Calculated properties

Formula  Case  Method  Remark  Electron-impact ionization rate coefficient (Maxwellian electrons, kT = 2 eV) [m³/s]  Electron-impact ionization rate coefficient (Maxwellian electrons, kT = 3 eV) [m³/s]  Electron-impact ionization rate coefficient (Maxwellian electrons, kT = 5 eV) [m³/s]  Electron-impact ionization rate coefficient (Maxwellian electrons, kT = 10 eV) [m³/s]
gaseous Te(OH)  name: hydroxotellurium  binary-encounter-Bethe (BEB) theory on Hartree-Fock orbitals with an ωB97M-V threshold  not checked against measurements  4.9e-16  2.9e-15  1.4e-14  5.9e-14
gaseous In(OAc)2  name: bis(acetato)indium  binary-encounter-Bethe (BEB) theory on Hartree-Fock orbitals with an ωB97M-V threshold  not checked against measurements  3e-16  2.3e-15  1.6e-14  9.3e-14
gaseous GeEt3  name: triethylgermanium  binary-encounter-Bethe (BEB) theory on Hartree-Fock orbitals with an ωB97M-V threshold  not checked against measurements  9.1e-16  5.4e-15  3e-14  1.5e-13
gaseous ZnMe(CH2tBu)  name: methyl(neopentyl)zinc  binary-encounter-Bethe (BEB) theory on Hartree-Fock orbitals with an ωB97M-V threshold  not checked against measurements  4.2e-16  3.4e-15  2.3e-14  1.3e-13
gaseous SiClBrI  name: bromochloroiodosilyl radical  binary-encounter-Bethe (BEB) theory on Hartree-Fock orbitals with an ωB97M-V threshold  not checked against measurements  5.5e-16  4.2e-15  2.5e-14  1.2e-13
gaseous BiBr2  name: bismuth dibromide  binary-encounter-Bethe (BEB) theory on Hartree-Fock orbitals with an ωB97M-V threshold  not checked against measurements  6.3e-16  4.5e-15  2.5e-14  1.1e-13
gaseous Ir(C5Me5)  name: (pentamethylcyclopentadienyl)iridium  binary-encounter-Bethe (BEB) theory on Hartree-Fock orbitals with an ωB97M-V threshold  not checked against measurements; Hartree-Fock's electronic state may differ from DFT's; a ground state's spin is unsure  2.5e-15  1.2e-14  5.3e-14  2.3e-13
gaseous Zr(NEtMe)4  name: tetrakis(ethylmethylamido)zirconium (TEMAZ)  binary-encounter-Bethe (BEB) theory on Hartree-Fock orbitals with an ωB97M-V threshold  not checked against measurements; Hartree-Fock's electronic state may differ from DFT's  1.8e-15  1.1e-14  6.3e-14  3.1e-13